MS2 run on (11-20)-oriented CuPt-ordered In0.5Ga0.5As surface (R3m, #160), 4.2 Å thick film (remark: doubtful: it includes the strain energy of another functional's geometry) finished: surface energy = 0.48 J/m^2
DFT (PBEsol) run on rhombohedral ordered Sn0.2Ge0.2Si0.6 (R3m, #160), neutral Ge vacancy (site 1 of 2), 30-atom supercell finished: average outward breathing displacement of the defect's nearest neighbours = -0.535 Å, displacement d_max of the most displaced host atom = 1.458 Å